Within DFT-r2SCAN, La2Ni2I (C2) is found to have a calculated density of 6.58 g/cc, an energy above the convex hull of competing phases of -71 meV atom⁻¹, an E_coh per atom of 4.47 eV/atom and a DOS at EF of 0.65 per eV per atom.